We ran r²SCAN+rVV10 on polar orthorhombic (Pca21) ZrO2 with Sc on 6.25% of the cation sites, compensating vacancies on 1.56% of the O sites and uncompensated vacancies on 1.56% of the O sites (stress-free, one quasi-random Zr30Sc2O62 cell) and found that its average Bader charge of Sc is 2.12 e, its average Bader charge of Zr is 2.65 e and its average Bader charge of O is -1.35 e.